Simulation summary

We ran r2SCAN meta-GGA on orthorhombic ScFeC2 (scandium iron carbide) (Amm2) and found that its average volume per atom is 10.6 Å^3/atom.

We ran r2SCAN+rVV10 shifted to the HSE06 gap on triclinic C24H26N4Ni2O16 (P-1) and found that its refractive index in the long-wavelength limit is 1.75, its high-frequency dielectric constant ε∞ is 3.05, its RI at 589 nm is 1.79, its Δn (long-wavelength limit) is 0.316, its optical birefringence at 589 nm is 0.367 and its Abbe number Vd is 21.

We ran r2SCAN+rVV10 on orthorhombic TlMnScTe3 (thallium manganese scandium telluride) (Cmcm) and found that its minimum Mn–Te interatomic distance is 2.66 Å, its minimum Sc–Te interatomic distance is 2.96 Å and its minimum Tl–Te interatomic distance is 3.49 Å.

We ran r2SCAN+rVV10 on triclinic C18H22CuN4O8S2 (P-1) and found that its electric field gradient Vzz at Cu is -2.68 ×10²¹ V/m², its EFG asymmetry parameter η at the Cu site is 0.53, its magnitude of CQ(Cu) is 14.3 MHz, its Cu NQR frequency ν_NQR (highest line) is 7.46 MHz, its electric field gradient Vzz at S is 0.78 ×10²¹ V/m² and its EFG asymmetry parameter η at the S site is 0.28.

When orthorhombic Sr2HfS4 (strontium hafnium sulfide) (Pbam) is calculated with r2SCAN+rVV10, the band gap pressure coefficient is -40.5 meV/GPa, the theoretical ∂Eg/∂(ln V) is 2.43 eV, the theoretical slope of the minimum direct gap vs. ln(V/V0) is 2.43 eV and the K is 59.9 GPa.

We ran r2SCAN meta-GGA on monoclinic Ba2MoO3F4 (Cc) and found that its Pugh ratio (K/G) is 2.29, its longitudinal sound velocity vL is 4.39 km s⁻¹, its transverse sound velocity is 2.31 km s⁻¹, its mean sound speed is 2.58 km s⁻¹, its Debye temperature is 307 K and its glass limit of κ_lat is 0.80 W m-1 K-1.

When triclinic In-Ga-Bi compound In4Ga2Bi3 (P-1) is calculated with r2SCAN+rVV10, the average volume per atom is 26.9 Å^3/atom.

We ran r2SCAN meta-GGA on monoclinic Ca3AgGe3 (calcium silver germanide) (C2/m) and found that its electric field gradient Vzz at Ag is 7.85 ×10²¹ V/m² and its EFG asymmetry parameter η at the Ag site is 0.41.